We ran r2SCAN meta-GGA on a neutral Co antisite on the Rh site in Mn₄RhCo₃ in I4/mmm (simulation box of 32 atoms) and found that its density of states within about 0.4 eV of the Fermi level is 0.783 states/eV per atom, its spin polarisation near the Fermi level is 57.04 %, its net spin moment of the cell is 65.27 μB and its largest spin moment on one atom is 3.253 μB.

When Ga-site Ni (site 1 of 3) in monoclinic gallium telluride in C2/m (1/18 substitution) is calculated with HSE06+D3(BJ), the largest spin moment on one atom is 1.149 μB.